## cubic NiSi2 (Fm-3m, cubic), randomly placed W atoms on Ni sites, defect-to-lattice-site ratio 12.1:100, corresponding to 36% of the nickel positions
PBEsol results
remark: many defects may have changed form on relaxing; a cell changed shape, which a film might not allow; not fully relaxed
shortest distance from W to the nearest W: 2.94 Å
shortest distance from W to the nearest Ni: 2.88 Å
shortest distance from W to the nearest Si: 2.35 Å
shortest distance from Ni to the nearest Ni: 2.82 Å
shortest distance from Ni to the nearest Si: 2.14 Å
shortest distance from Si to the nearest Si: 2.27 Å